DFT results

1. (001)-oriented alpha-cristobalite SiO₂ surface, 8.8 Å slab: DFT-PBEsol ionization potential 8.07 eV [experimental value: SiO2 (amorphous): ionisation energy 9.4 eV]
2. (110)-oriented Ga₂PAs surface in No. 29, 9.6 Å slab: DFT (r2SCAN) ionization potential 5.05 eV
3. tolovkite (IrSbS), (001) surface plane, 12.1 Å slab: DFT-PBEsol ionization potential 4.94 eV
4. (110)-oriented half-Heusler ZrNiGe surface, 8.2 Å slab: hybrid DFT (HSE06) ionization potential 3.87 eV
5. (11-20)-oriented CuSiAsS surface in No. 160, 7.5 Å slab: v2-sregTM ionization potential 5.29 eV
6. SnS₂, free-standing 2D crystal: DFT (LDA) ionization potential 6.89 eV
7. (100)-oriented BaMnAs₂O₈ surface in No. 12, 8.1 Å slab: r²SCAN+rVV10 (remark: not the ground state) ionization potential 6.99 eV
8. LiYF4 in I41/a, (001) surface, 13.3 Å film: r²SCAN+SOC ionization potential 9.21 eV
9. (100)-oriented orthorhombic CaPbO₃ surface, 5.9 Å slab: HISS ionization potential 7.09 eV
10. Ga2AlAsSe3 in Cm, (010) surface, 3.9 Å film: WC ionization potential 6.03 eV
11. CaAg2S2 in P-3m1, (11-20) surface, 10.3 Å film: DFT (r2SCAN) ionization potential 4.93 eV
12. CdAt₂ in No. 166, free-standing 2D crystal, 3 ML: rVV10 ionization potential 5.84 eV
13. (001)-oriented NaCl surface, 11.2 Å slab: DFT (r2SCAN) ionization potential 7.05 eV [experimental value: NaCl (Fm-3m): ionisation energy 8.54 eV (photoelectric threshold)]
14. (001)-oriented Cu₂ZrS₃ surface in No. 12, 12.8 Å slab: DFT (r2SCAN) ionization potential 4.77 eV
15. (100)-oriented TiSiO₄ surface in No. 113, 8.7 Å slab: DFT-PBEsol ionization potential 7.67 eV
16. (010)-oriented Bi₂S₂Se surface in No. 71, 11.1 Å slab: N12-SX ionization potential 5.46 eV
17. InGa2TeSe2 in Cm, sheet, 2 layers: r²SCAN+D3(BJ) (remark: doubtful) ionization potential 5.28 eV
18. Sn2PtS6 in C2/m, sheet, 2 layers: HSE06@PBE ionization potential 6.90 eV
19. (100)-oriented CdZn₂SSe₂ surface in No. 119, 4.0 Å slab: HISS ionization potential 6.46 eV
20. LiVF6 in C2/m, (100) surface, 11.3 Å film: HISS ionization potential 12.32 eV
21. (110)-oriented GaAlSb₂ surface in No. 122, 17.4 Å slab: MS0 ionization potential 4.85 eV
22. (010)-oriented Pb₂Sn₂HgS₅ surface in No. 8, 6.2 Å slab: DFT (LDA) ionization potential 5.03 eV
23. AuInTe2 in Pccm, sheet, 1 layer: r²SCAN+D3(BJ) ionization potential 5.76 eV
24. (100)-oriented InGaAl₂P₄ surface in No. 121, 5.6 Å slab: HSE12 ionization potential 5.85 eV